When Co2TiZr2Si3 (Cmc21) ((001) in-plane biaxial strain of +1%) is calculated with PBEsol, the calculated band gap is 0.00 eV.
When unstrained NbAl3 (phase not stated) is measured, the band gap is 0 eV (metallic, no gap). When D022 NbAl3 (I4/mmm) (+2% biaxial strain in the (110) plane) is calculated with HISS, the calculated band gap is 0.00 eV.
When Sn2SeTe (Pmn21) is calculated with GW (G0W0@r2SCAN), the calculated band gap is 0.77 eV.
When Ge5Si4C (Imm2) (+3% biaxial strain in the (001) plane) is calculated with PBEsol, the calculated band gap is 0.00 eV.
We ran OFR2 on CsCl-type cobalt monosilicide and found that its calculated band gap is 0.00 eV.
When Ag2MgF12 (P-4m2) is calculated with r2SCAN+D3(BJ) (remark: doubtful), the calculated band gap is 1.04 eV.
When VHfTi2N4 (R3m) ((0001) in-plane biaxial strain of +3%) is calculated with LDA, the calculated band gap is 0.00 eV.
When AlB2P2Sb (P3m1) is calculated with PBE0, the calculated band gap is 1.69 eV.
We ran HSE06+D3(BJ) on Pt5SSe4Te5 (P3m1) ((0001) in-plane biaxial strain of +1%) and found that its calculated band gap is 0.00 eV.
We ran LDA on C4H12Br6O4Ta2 (P-1) and found that its calculated band gap is 2.39 eV.
We ran r2SCAN+rVV10 on Al6Co5 (Immm) and found that its calculated band gap is 0.00 eV.
We ran HSE06 on Al3Cu3MoNb (Pmm2) (uniaxial [001] strain of -1.2%) and found that its calculated band gap is 0.00 eV.
When Al6RhCoW4 (P-3m1) is calculated with r²SCAN, the calculated band gap is 0.00 eV.
When ZrSi2O6 (C2) is calculated with PBEsol, the calculated band gap is 5.23 eV.
We ran r2SCAN-L on cobalt carbodiimide (P63/mmc) and found that its calculated band gap is 0.00 eV.
We ran mBEEF on Ni2LuGe2 (I4/mmm) and found that its calculated band gap is 0.00 eV.
We ran TPSS on Hg3PbSSe3 (P3m1) ((0001) in-plane biaxial strain of -1.5%) (remark: doubtful: the gap is so narrow that the bands may be crossed or inverted) and found that its calculated band gap is 0.13 eV.
We ran HSE12 on SnLa3O2 (I4/mmm) and found that its calculated band gap is 0.00 eV.
We ran r2SCAN+D4 on Cu3NaSe2 (R-3m) (remark: doubtful: the gap is so narrow that the bands may be crossed or inverted) and found that its calculated band gap is 0.13 eV.
We ran PBEsol+D3(BJ) on C6H4BCl3N2Te (C2/m) and found that its calculated band gap is 1.24 eV.
We ran PBEsol on WIn6O12 (R-3) ((10-10) in-plane biaxial strain of +2.4%) and found that its calculated band gap is 1.78 eV.
When ZrPdF6 (R-3) (under 1.5 GPa pressure) is calculated with r2SCAN+rVV10, the calculated band gap is 0.00 eV.
We ran AM05 on Al3Ag4 (I4mm) and found that its calculated band gap is 0.00 eV.
We ran LDA on Cd3SSe2 (P3m1) and found that its calculated band gap is 0.41 eV.
We ran r²SCAN on Ti2TaSe6 (C2/m) and found that its calculated band gap is 0.00 eV.
When Al6InP6Sb (R3m) (in the unit cell of GaAl6P6Sb) is calculated with PBEsol, the calculated band gap is 0.00 eV.
We ran rev-vdW-DF2 on Ti2SnSSe5 (P3m1) and found that its calculated band gap is 0.00 eV.
Experimentally, unstrained BiOBr (P4/nmm) has an optical gap of 2.72 eV (powder, Kubelka-Munk plot, indirect (exponent 1/2), UV-vis diffuse reflectance). When tetragonal bismuth oxide bromide (P4/nmm) ((001) in-plane biaxial strain of -4.5%) is calculated with evGW0@r2SCAN, the calculated band gap is 4.02 eV.
We ran PBEsol+DMFT on Co4Zr3Ti (Pmmm) and found that its calculated band gap is 0.00 eV.
When C2Cl4N3P (Cmcm) (-3% strain along the [001] axis, no transverse cell relaxation) is calculated with HSE06+D3, the calculated band gap is 4.93 eV.
When Fe2HfB2 (I4/mmm) is calculated with PBEsol, the calculated band gap is 0.00 eV.
We ran PBEsol on InPd2Zr2P (I-42d) ((100) in-plane biaxial strain of +1.5%) and found that its calculated band gap is 0.40 eV.